{"compound": "intermediate structure of parallel bilayer MoSe2 halfway between the AbA BcB and AbA CaC configurations", "system": "sites lettered from the bottom, anions in capitals, doped by two symmetric gates, carriers at 300 K, atoms held fixed", "method": "rev-vdW-DF2", "remark": "not checked against measurements", "electronic free energy relative to AbA BcB stacking with 3×10¹³ holes per cm² [meV per unit cell]": 18.68, "electronic free energy relative to AbA BcB stacking with 1×10¹³ holes per cm² [meV per unit cell]": 17.91, "electronic free energy relative to AbA BcB stacking with 0.3×10¹³ holes per cm² [meV per unit cell]": 17.56, "electronic free energy relative to AbA BcB stacking with no carriers [meV per unit cell]": 17.40, "electronic free energy relative to AbA BcB stacking with 0.3×10¹³ electrons per cm² [meV per unit cell]": 17.41, "electronic free energy relative to AbA BcB stacking with 1×10¹³ electrons per cm² [meV per unit cell]": 17.42}
{"compound": "bilayer of MoSSe (Se-Mo-S from the bottom) on MoSSe (S-Mo-Se from the bottom) midway between AbA BcB and AbA CaC stacking", "system": "sites lettered from the bottom, anions in capitals, doped by two symmetric gates, carriers at 300 K, atoms held fixed", "method": "rev-vdW-DF2 with spin-orbit coupling", "remark": "not checked against measurements", "electronic free energy relative to AbA BcB stacking with 3×10¹³ holes per cm² [meV per unit cell]": 15.67, "electronic free energy relative to AbA BcB stacking with 1×10¹³ holes per cm² [meV per unit cell]": 15.43, "electronic free energy relative to AbA BcB stacking with 0.3×10¹³ holes per cm² [meV per unit cell]": 15.28, "electronic free energy relative to AbA BcB stacking with no carriers [meV per unit cell]": 15.20, "electronic free energy relative to AbA BcB stacking with 0.3×10¹³ electrons per cm² [meV per unit cell]": 15.21, "electronic free energy relative to AbA BcB stacking with 1×10¹³ electrons per cm² [meV per unit cell]": 15.20}
{"compound": "parallel bilayer of WS2 on MoS2 midway between AbA BcB and AbA CaC stacking", "system": "sites lettered from the bottom, anions in capitals, strained to a common lattice, doped by two symmetric gates, carriers at 300 K, atoms held fixed", "method": "r2SCAN+rVV10", "remark": "not checked against measurements", "electronic free energy relative to AbA BcB stacking with 3×10¹³ holes per cm² [meV per unit cell]": 14.63, "electronic free energy relative to AbA BcB stacking with 1×10¹³ holes per cm² [meV per unit cell]": 14.06, "electronic free energy relative to AbA BcB stacking with 0.3×10¹³ holes per cm² [meV per unit cell]": 13.80, "electronic free energy relative to AbA BcB stacking with no carriers [meV per unit cell]": 13.68, "electronic free energy relative to AbA BcB stacking with 0.3×10¹³ electrons per cm² [meV per unit cell]": 13.74, "electronic free energy relative to AbA BcB stacking with 1×10¹³ electrons per cm² [meV per unit cell]": 13.88}